Compound & Case & Method & Remark & Energy of the transition state less that on the clean surface, both relative to the gas [eV] \\
\hline
elementary step N$_2$O* → N$_2$* + O* on CH$_2$CHCH$_2$-covered Ru(0001) with 2.9 preadsorbed CH$_2$CHCH$_2$ per nm² & periodic surface cell of 1.02 square nanometres & r2SCAN+rVV10//rev-vdW-DF2 & the same calculation in rev-vdW-DF2 missed its lab check on clean surfaces' barriers; the clean surface's value is doubtful & -0.17 \\